DFT results

At the HSE06 level, a lanthanum–lutetium defect pair (La_Hf–Lu_Hf) in m-HfO2 (remark: the host may rearrange around La_Hf–Lu_Hf(+2)) shows a net spin moment (charge +2) of 2 μB.